Calculated properties

niobium molybdenum tantalum sulfide NbMo2TaS8 (space group P-6m2), at 1 GPa by r²SCAN+D3(BJ) → relative volume variation -1.976 %
hexagonal hafnium diboride, at 4 GPa by DFT (PBEsol) → relative volume variation -1.466 %
tungsten molybdenum oxide WMoO6 (space group P4/mmm), at 5 GPa by r2SCAN meta-GGA → relative volume variation -1.957 %
ilmenite-type manganese metastannate, at 12 GPa by DFT (PBEsol) → relative volume variation -6.628 %
AlBP2 (space group P-6m2), at 3 GPa by PBE+D3(BJ) → relative volume variation -9.094 %
barium tantalum titanium oxide Ba3TaTi2O9 (space group P4/mmm), at 6 GPa by r2SCAN meta-GGA → relative volume variation -3.141 %
trigonal Se (space group P3221), at 0.5 GPa by PBE+D3(BJ) → relative volume variation -2.004 %
TiMoN2 (space group P-6m2), at 9 GPa by DFT (PBE) → relative volume variation -2.748 %
lanthanum iron titanium oxide La2FeTiO6 (space group P4/mmm), at 3 GPa by DFT (PBE) → relative volume variation -1.779 %
Mo2RhNiAl4 intermetallic (space group R-3m), at 12 GPa by DFT (PBE) → relative volume variation -6.158 %
NiCuIn intermetallic (space group P3m1), at 10 GPa by DFT (PBEsol) → relative volume variation -6.098 %
palladium iridium germanide PdIrGe (space group P63/mmc), at 4 GPa by DFT (PBEsol) → relative volume variation -1.608 %
Cu2PbSnS5 (space group P3m1), at 1 GPa by rev-vdW-DF2 → relative volume variation -1.914 %
AsSbSTe2 (space group R3m), at 1 GPa by PBE+D3(BJ) → relative volume variation -2.265 %
Sn2GeSi (space group P3m1), at 3 GPa by DFT (PBE) → relative volume variation -5.162 %
tungsten rhenium selenide WReSe4 (space group P-6m2), at 2 GPa by PBE+D3(BJ) → relative volume variation -3.809 %